Calculations on monoclinic Y₂HfSiO₇ (Cm) ([001] axis strained uniaxially by -0.5%) with LDA yield a strain energy per atom of 0.103 meV/atom and a σ (uniaxial, tension positive) of -0.478 GPa.
With EAM (force field), we obtain for rhombohedral nickel trialuminide (R3̄m) (ε_biax = +1.5% in the (0001) plane, all other strains zero) a strain energy per atom of 4.346 meV/atom and an average of the two in-plane principal stresses (tension taken as positive) of 3.074 GPa.
With PBEsol, we obtain for inverse spinel magnesium gallium oxide (Imma) (+2.25% [001] uniaxial strain, lateral dimensions fixed) a strain energy per atom of 3.952 meV/atom and a σ (uniaxial, tension positive) of 5.909 GPa.
Calculations on trigonal magnesium zinc oxide MgZnO₂ (P3m1) ([0001] axis strained uniaxially by -3%) with rigid-ion Morse (force field) yield a strain energy per atom of 1.821 meV/atom and a σ (uniaxial, tension positive) of -1.359 GPa.
With PET-MAD-S 1.6 (machine-learned potential), we obtain for monoclinic zirconium titanium tin sulfide Zr₂TiSnS₈ (C2/m) (biaxial ε∥ = +1.6%, (100) plane) a strain energy per atom of 2.619 meV/atom and an average of the two in-plane principal stresses (tension taken as positive) of 1.126 GPa.
With PBE, we obtain for monoclinic titanium nickel silicide Ti₇NiSi₈ (Cm) (biaxial ε∥ = -1.5%, (001) plane) a strain energy per atom of 4.694 meV/atom and an average of the two in-plane principal stresses (tension taken as positive) of -3.427 GPa.
With rev-vdW-DF2, we obtain for ReO3-type tungstia ([001] axis strained uniaxially by +1%) a strain energy per atom of 2.591 meV/atom and a σ (uniaxial, tension positive) of 5.950 GPa.
With PBE, we obtain for orthorhombic zirconium titanium oxide ZrTi₃O₈ (C222) ([001] axis strained uniaxially by -2.4%) a strain energy per atom of 3.340 meV/atom and a σ (uniaxial, tension positive) of -3.466 GPa.
With PET-OMAD-S (machine-learned potential), we obtain for rock-salt lanthanum monophosphide (+3.6% shear deformation between [110] and [001]) a strain energy per atom of 0.898 meV/atom and a shearing stress of 0.299 GPa.
With PET-OMat-S (machine-learned potential), we obtain for ZrNbN2 (P-6m2) (+1.2% uniaxial strain along [11-20]) a strain energy per atom of 1.928 meV/atom and a σ (uniaxial, tension positive) of 4.700 GPa.
Calculations on monoclinic Bi₂IBr (Cm) (+4.5% shear deformation between [100] and [010]) with PET-MAD-S 1.6+D3(BJ) (machine-learned potential) yield a strain energy per atom of 2.750 meV/atom and a shearing stress of 0.507 GPa.
Calculations on VNbCN (P4/mmm) (+2.4% biaxial strain in the (001) plane, other dimensions held) with PET-OMAD-S (machine-learned potential) yield a strain energy per atom of 23.50 meV/atom and an average of the two in-plane principal stresses (tension taken as positive) of 15.32 GPa.
Calculations on tetragonal MnFePd₃Ni₃ intermetallic (P4̄m2) (biaxial ε∥ = +2%, (001) plane) with PET-OMat-S (machine-learned potential) yield a strain energy per atom of 6.044 meV/atom and an average of the two in-plane principal stresses (tension taken as positive) of 3.498 GPa.
Calculations on orthorhombic hafnium titanium carbide HfTiC₂ (Pmmn) (biaxial ε∥ = +2.25%, (010) plane) with SevenNet-l3i5 (machine-learned potential) yield a strain energy per atom of 19.52 meV/atom and an average of the two in-plane principal stresses (tension taken as positive) of 11.57 GPa.
Calculations on a two-dimensional crystal of Mo₂SSe₃ (uniaxial ε = +0.8% along the shortest lattice translation) with PBE yield a strain energy per atom of 0.623 meV/atom and a σ2D (uniaxial, tensile positive) of 0.836 N/m.
Calculations on tetragonal In₅As₄Sb (I4̄m2) (+2.25% shear deformation between [100] and [001]) with PBE+D4 yield a strain energy per atom of 1.455 meV/atom and a shearing stress of 0.702 GPa.
Calculations on orthorhombic SnSi₂O₆ (C222) ([010] axis strained uniaxially by -2.4%) with MACE-MPA-0 (machine-learned potential) yield a strain energy per atom of 1.570 meV/atom and a σ (uniaxial, tension positive) of -1.222 GPa.
With PBE, we obtain for Si2N2O (Cmc21) (+3% shear strain between [001] and [100]) a strain energy per atom of 2.024 meV/atom and a shearing stress of 1.774 GPa.
Calculations on SnSi4C5 (I-4m2) (+1.5% biaxial strain in the (100) plane, other dimensions held) with PBE yield a strain energy per atom of 7.724 meV/atom and an average of the two in-plane principal stresses (tension taken as positive) of 7.042 GPa.
With GFN1-xTB (tight binding), we obtain for 4H-carborundum ([0001] axis strained uniaxially by -2.4%) a strain energy per atom of 8.958 meV/atom and a σ (uniaxial, tension positive) of -10.63 GPa.
Calculations on trigonal gallium aluminum nitride GaAlN₂ (P3m1) (biaxial ε∥ = -1%, (0001) plane) with PET-OMat-S (machine-learned potential) yield a strain energy per atom of 3.100 meV/atom and an average of the two in-plane principal stresses (tension taken as positive) of -4.519 GPa.
With PET-OMat-S (machine-learned potential), we obtain for orthorhombic lithium lanthanum vanadium arsenide LiLaVAs₂ (Pmmm) (biaxial ε∥ = +2.4%, (100) plane) a strain energy per atom of 7.838 meV/atom and an average of the two in-plane principal stresses (tension taken as positive) of 2.558 GPa.
With PBEsol, we obtain for pre-perovskite lead(II) titanate (biaxial ε∥ = +2.25%, (001) plane) a strain energy per atom of 3.100 meV/atom and an average of the two in-plane principal stresses (tension taken as positive) of 1.772 GPa.
Calculations on VAl5 (R-3c) (+2% biaxial strain in the (0001) plane, other dimensions held) with PET-MAD-S 1.6 (machine-learned potential) yield a strain energy per atom of 7.926 meV/atom and an average of the two in-plane principal stresses (tension taken as positive) of 4.051 GPa.
With PET-OMat-S+D3(BJ) (machine-learned potential), we obtain for hexagonal AlBNAs (P6̄m2) ([112̄0] axis strained uniaxially by +2%) a strain energy per atom of 5.939 meV/atom and a σ (uniaxial, tension positive) of 6.343 GPa.
With PET-OMAD-S (machine-learned potential), we obtain for Ni3Sb (P63/mmc) (+1.5% biaxial strain in the (0001) plane, other dimensions held) a strain energy per atom of 6.570 meV/atom and an average of the two in-plane principal stresses (tension taken as positive) of 5.394 GPa.
With PBE+D3(BJ), we obtain for trigonal tungsten molybdenum selenide WMoSe₄ (P3̄m1) ([112̄0] axis strained uniaxially by -1%) a strain energy per atom of 1.215 meV/atom and a σ (uniaxial, tension positive) of -1.919 GPa.
Calculations on tetragonal scandium gallium nitride Sc₂GaN₃ (I4/mmm) (-3.6% [001] uniaxial strain, lateral dimensions fixed) with PBEsol yield a strain energy per atom of 18.66 meV/atom and a σ (uniaxial, tension positive) of -16.29 GPa.
Calculations on monoclinic Ge₃Si₃N₈ (Cc) (biaxial ε∥ = +3%, (010) plane) with PET-OMAD-S+D3(BJ) (machine-learned potential) yield a strain energy per atom of 23.61 meV/atom and an average of the two in-plane principal stresses (tension taken as positive) of 10.89 GPa.
With rigid-ion Morse (force field), we obtain for tetragonal magnesium zinc oxide Mg₃ZnO₄ (P4/mmm) ([001] axis strained uniaxially by -4.5%) a strain energy per atom of 18.06 meV/atom and a σ (uniaxial, tension positive) of -14.84 GPa.
With PBEsol, we obtain for rock-salt silver monobromide (ε_biax = +1% in the (111) plane, all other strains zero) a strain energy per atom of 1.512 meV/atom and an average of the two in-plane principal stresses (tension taken as positive) of 1.038 GPa.
With non-SCC DFTB (tight binding), we obtain for β-quartz silicon(IV) oxide (ε_biax = +2.4% in the (101̄0) plane, all other strains zero) a strain energy per atom of 15.41 meV/atom and an average of the two in-plane principal stresses (tension taken as positive) of 7.598 GPa.